Formula, Symmetry, System, Method, Remark, Result
Ta in place of one Si atom 4.5 Å below the Si-terminated hexagonal MoSi2(10-11) surface, -, -, rev-vdW-DF2, this method missed its lab check on pure metals, "substitution energy (Ta taken from solid Ta, Si returned to solid Si) 1.69 eV"
planar-constrained hexagonal h-AlN with 25% of the cations replaced by Mg and 8.33% by Mo, -, "stress-free, one quasi-random Al32Mg12Mo4N48 cell", r2SCAN+rVV10, not checked against measurements, lattice constant a 3.382 Å; lattice constant c 4.223 Å
otherwise H-covered Si(001)-2×1 under +3.0% in-plane strain, -, "reaction Cl* + H* → HCl(g) (recombinative desorption) at the two atoms of one dimer (Si-Cl and Si-H), 2.51 nm² cell", HSE06-D3(BJ)//r2SCAN+rVV10, not checked against measurements, "reaction energy (to the separated products) 2.95 eV; reaction energy (to the adsorbed products, before desorption) 2.65 eV; desorption energy of the gaseous product 0.30 eV"
amorphous InGaZnO4 of low density (5.24 g/cm³), -, "In atom (bonded to 4 O; to 5 O without the defect; 2.55 Å from the defect) at an O vacancy (charge +2; the missing O was bonded to 2 In and 1 Ga; nearest metals In at 2.4 Å, Ga at 2.5 Å, In at 2.6 Å, Ga at 3.2 Å and In at 3.4 Å)", LAK on r2SCAN geometries, "such values missed their lab check, which had only other elements; a learned potential made the glass", quadrupole coupling C_Q of ¹¹⁵In 330 MHz
Rh(cyclo[CH2CH2CHCHCH2CHCHCH])Cp adsorbed on Rh(211), -, -, r2SCAN+rVV10//rev-vdW-DF2, "the same calculation in rev-vdW-DF2 missed its lab check; some starts fell apart, so it may be short-lived; the slab's lower magnetic state isn't used", "formation energy (against Rh(s), CH4(g) and H2(g)) 11.19 eV"
Ti2N, P42/mnm, "interstitial H, under 1 bar of H2, if no compound forms", r2SCAN+rVV10 on rescaled r2SCAN geometries, "not checked against measurements; beyond the dilute limit, so only a formal value", log10 of the solubility in H atoms per host atom (100 °C) 3.2; log10 of the solubility in H atoms per host atom (400 °C) 0.2; log10 of the solubility in H atoms per host atom (800 °C) -1.2
Cu2O(100) with 5.6 bridging OH/nm² (model of native copper oxide), -, "tricarbonyl(trimethylenemethane)ruthenium adsorbed on a full inhibitor layer of aniline (bound by aniline + OH* → C6H6N* + H2O; 4.2 per nm²), less one molecule per cell,, 1.43 nm² cell", transition-state theory on r2SCAN+rVV10, not checked against measurements; with estimated vibrations, Arrhenius activation energy of molecular desorption (250 °C) 0.56 eV; log10 of the prefactor of molecular desorption in s⁻¹ (250 °C) 17.6; log10 of the rate constant of molecular desorption in s⁻¹ (150 °C) 10.9; log10 of the rate constant of molecular desorption in s⁻¹ (250 °C) 12.2; log10 of the rate constant of molecular desorption in s⁻¹ (350 °C) 13.0
gaseous Bi(OH), -, name: hydroxobismuth, r2SCAN-D4//ωB97X-D3(BJ), not checked against measurements, vertical ionization energy 7.91 eV; adiabatic ionization energy 7.89 eV; vertical electron affinity 0.95 eV; adiabatic electron affinity 1.10 eV; anion vertical detachment energy 1.11 eV
Si0.5Ge0.5(100)-(2×1) slab with one Cl adsorbed on each atom of the surface dimers, -, "reaction Cl* + Ge2H6 → H* + GeH2(GeH3)Cl, 1.22 nm² cell", rev-vdW-DF2//r2SCAN+rVV10, "r2SCAN+rVV10 missed its lab check on barriers; a lower path may exist; a lower, reacted state exists; one random arrangement of the alloy", activation barrier (from the adsorbed state) 1.27 eV
gaseous Mo(tBu)F4, -, name: (tert-butyl)tetrafluoromolybdenum, ωB97M-V//ωB97X-D3(BJ), not checked against measurements, adiabatic ionization energy (the cation is in loosely held pieces) 7.87 eV
bare Mo(110), -, "ordered monolayer of the carboxylic acid C19H38O2 (R-COOH → RCOO* + ½ H2, R = octadecyl), 4.09 molecules per nm², 2 per cell", BEEF-vdW on rev-vdW-DF2 geometries, "this kind of calculation missed its lab check; such changes were mostly too negative; a carboxylate has bent over, and binds through its carbon too", change in work function on coating -0.72 eV
the reaction OH* → H* + O* on Si-terminated IrSi(011) (axes b < a < c), -, -, harmonic transition-state theory on r2SCAN+rVV10//rev-vdW-DF2, the same calculation in rev-vdW-DF2 missed its lab check on barriers, "log10 of the forward rate constant in s⁻¹ (200 °C) -2.2; log10 of the forward rate constant in s⁻¹ (300 °C) 0.4; log10 of the forward rate constant in s⁻¹ (400 °C) 2.2; log10 of the backward rate constant in s⁻¹ (300 °C, per site at unit coverages) 9.1"
surface-hydroxylated α-Al2O3(0001) with 15.3 OH_br per nm², -, "etch step *Al + *OH + HF(g) + NH3(g) → *Al-F + H2O(g) + NH3(g) (HF turning OH into H2O, with NH3 as the proton's relay), 1.37 nm² cell", HSE06-D3(BJ)//r2SCAN+rVV10, not checked against measurements, "co-adsorption energy of both molecules before reaction (negative if bound) -1.26 eV; reaction energy (from the separated reactants to the separated products, at the best site found) -0.66 eV"
isolated Cu adatom on Co(0001) with 25% Mg in the top layer, -, -, RPBE, not checked against measurements; the added element's arrangement is assumed, hopping diffusion barrier in the easiest direction 0.549 eV
the aqueous equilibrium [Zn(H2O)6]²⁺ + C6H4O2²⁻ ⇌ [Zn(C6H4O2)(H2O)4] + 2 H2O, -, "ligand, in any protonation state: catecholate", ωB97M-V/SMD//B3LYP-D4 with 12 explicit outer waters plus a DLPNO-CCSD(T) correction found without them, the same calculation in ωB97M-V/SMD missed its lab check; the method's mean absolute error on like measurements is 2.3 log units, log10 of the binding constant at 25 °C 13.7
reaction PtF6(g) + 3 SiH3CH3(g) → PtSi(s) + 2 SiF3CH3(g) + 9/2 H2(g) + CH3(g), -, -, optB88-vdW//rev-vdW-DF2, "this method missed its lab check, putting depositions too far uphill", electronic reaction energy -15.98 eV; reaction free energy with each gas at 1 bar (200 °C) -18.01 eV; reaction free energy with each gas at 1 bar (300 °C) -18.39 eV; reaction free energy with each gas at 1 bar (400 °C) -18.77 eV